At the rev-vdW-DF2 with spin-orbit coupling level, parallel-stacked bilayer MoSe2 in AbA BcB registry (out-of-plane pressure of 0.5 GPa, stacking labeled bottom to top, anions in uppercase) (remark: not checked against measurements) shows an energy separation of the two uppermost valence bands at the K point of 69 meV and a change in average atomic-site electrostatic potential from the bottom layer to the top layer of -58.6 mV.